First-principles data

Task: estimate the PBEsol result for a CsCl-type neptunium arsenide(110) slab (7.3-Å-thick slab).
Answer: work function 3.75 eV